Crystal & Space group & Method & Result \\
\hline
orthorhombic CaSn$_2$S$_4$ & Ama2 & r2SCAN+rVV10 & nearest neighbours (Sn–S) 2.39 Å; nearest neighbours (Ca–S) 2.84 Å \\
cubic MgNiRuIn & F$\bar{4}$3m & r²SCAN & nearest neighbours (Mg–Ni) 2.69 Å; nearest neighbours (Mg–Ru) 2.69 Å; nearest neighbours (Ni–In) 2.69 Å \\
orthorhombic CaIr$_2$B$_2$ & Fddd & r²SCAN & nearest neighbours (Ir–B) 2.07 Å; nearest neighbours (Ca–B) 2.98 Å \\
Cs2PtBr2Cl4 & I4/mmm & r2SCAN+rVV10 & nearest neighbours (Pt–Cl) 2.34 Å; nearest neighbours (Pt–Br) 2.49 Å; nearest neighbours (Cs–Cl) 3.62 Å \\
monoclinic Y$_6$Bi$_5$Te & C2/m & r2SCAN+rVV10 & nearest neighbours (Y–Bi) 3.11 Å; nearest neighbours (Y–Te) 3.16 Å \\
monoclinic Pt$_3$IrTe$_8$ & C2/m & r2SCAN+rVV10 & nearest neighbours (Ir–Te) 2.66 Å; nearest neighbours (Pt–Te) 2.68 Å \\
orthorhombic Gd$_2$YNi$_3$Al$_3$ & Amm2 & r²SCAN & nearest neighbours (Ni–Al) 2.55 Å; nearest neighbours (Gd–Ni) 2.87 Å; nearest neighbours (Y–Ni) 2.87 Å \\
orthorhombic (NO)(BrOF$_4$) & Pnma & r2SCAN+rVV10 & nearest neighbours (N–O) 1.08 Å; nearest neighbours (Br–O) 1.58 Å; nearest neighbours (Br–F) 1.88 Å \\